First-principles data

trigonal SnGeSi in P-3m1 (+1.5% biaxial strain in the (0001) plane) was studied in WC+SOC, where its density of states within about 0.2 eV of the Fermi level equals 0.047 states/eV per atom.

Within LDA, orthorhombic Hf<sub>2</sub>NbTiN<sub>2</sub> (hafnium niobium titanium nitride) in Amm2 is found to have a density of states within about 0.2 eV of the Fermi level of 0.446 states/eV per atom.